{"formula": "Co2AlSi2 (cobalt aluminum silicide)", "sg": "P-3m1", "case": "-0.75% biaxial strain in the (10-10) plane", "xc": "HSE12s", "average volume per atom [Å³ per atom]": 11.6}